Calculations on a primary knock-on silicon atom in cubic SiGe (F-43m) (10.9 eV PKA bonded to 4 Ge, 144-atom supercell, 0 K, recoil along [0.34 0.92 -1], 49° from the direction to a bonded neighbor, impact parameter 1.0 Å relative to the Si atom 3.8 Å ahead, single trajectory) with r2SCAN meta-GGA (remark: not checked against measurements) yield a stored energy of the relaxed damage of 7.02 eV. Calculations on a 1,5-cyclooctadiene (cod) adlayer on Ir(111) (1.61 nm² cell, cod: 1,5-cyclooctadiene) with optB88-vdW//rev-vdW-DF2 (remark: not checked against measurements) yield a mean adsorption energy per adsorbate at 0.6 per nm² (negative values mean binding) of -2.01 eV, a mean adsorption energy per adsorbate at 1.2 per nm² (negative values mean binding) of -1.94 eV, a mean adsorption energy per adsorbate at 1.9 per nm² (negative values mean binding) of -1.90 eV, a mean adsorption energy per adsorbate at 2.5 per nm² (negative values mean binding) of -1.84 eV and a mean adsorption energy per adsorbate at 3.1 per nm² (negative values mean binding) of -1.86 eV. With r2SCAN meta-GGA, we obtain for a Zn atom (bonded to 4 O; 2.99 Å from the defect) at interstitial H (charge +1; as a hydroxyl; nearest metals Zn at 2.3 Å, In at 2.3 Å, Zn at 2.4 Å, Ga at 2.7 Å and Zn at 3.0 Å) in amorphous In-Ga-Zn-O (In:Ga:Zn = 2:1:3) (remark: such values missed their lab check; a learned potential made the glass) a C_Q (e²qQ/h) of ⁶⁷Zn of 17.6 MHz and an electric field gradient asymmetry parameter of 0.31. Calculations on a Sb atom occupying a Si lattice site (SbSi) in beta-silicon nitride (P63/m) (total spin moment of 1 μB in the 0 charge state and 0 μB in the -1 charge state, with a metastable structure in the 0 charge state) with r2SCAN meta-GGA (remark: it has rearranged away from the named sites; one charge is never the lowest (negative U); such barriers missed their lab check, and real ones can be far lower) yield an electron capture barrier Eb (classical, CCD, initial charge state q = 0) of 2.24 eV and a Marcus-theory energy barrier to hole capture, initial charge -1 of 0.04 eV. With ωB97M-V//r2SCAN+rVV10, we obtain for the reaction O-[C3H9Si]* + RuCp2 → O-Ru(C5H5)* + [C3H9Si]C5H5 (RuCp2 = bis(cyclopentadienyl)ruthenium) at a full inhibitor layer of (dimethylamino)trimethylsilane (bound by SiMe3(NMe2) + H* → SiC3H9* + C2H7N; 0.7 per nm²) on methylated amorphous SiO2 with 2.8 Si-CH3/nm² and 1.4 OH/nm² (model of SiOCH) (surface cell area 1.45 nm²) (remark: not checked against measurements; a higher saddle may lie on the way; from a constrained structure, not a true saddle; one patch of a glass that a learned potential made; the slab may have a lower form) an apparent barrier (transition state vs. separated reactants) of 3.01 eV and a transition-state energy relative to the adsorbed state of 3.70 eV. Calculations on gaseous CH3C(CH2)C(O)OCH2 with ωB97M-V//ωB97X-D3(BJ) (remark: not checked against measurements; a structure keeps a stray imaginary mode) yield an electron affinity (adiabatic) of 0.59 eV. Calculations on adsorption structure of WCl5 on bare, non-hydroxylated m-ZrO2(-111) (adsorbed as the whole molecule, 0.75 per square nanometre) with HSE06-D3//r2SCAN+rVV10 (remark: not checked against measurements; at best metastable, as a reacted form is lower in r2SCAN+rVV10) yield an adsorption energy (negative if bound) of -3.99 eV. Calculations on N on O's site in amorphous In-Ga-Zn oxide (In:Ga:Zn = 2:1:2) (mean over sites) with DD-PBE0 (remark: a learned potential made the glass; not checked against measurements, and a related check on crystals missed; a single hole may be bound too weakly) yield a (0/+1) thermodynamic transition level below the conduction band edge of 0.96 eV, a (−1/0) thermodynamic transition level below the conduction band edge of 1.12 eV, a (0/+1) thermodynamic transition level above the valence band edge of 2.19 eV and a (−1/0) thermodynamic transition level above the valence band edge of 2.03 eV.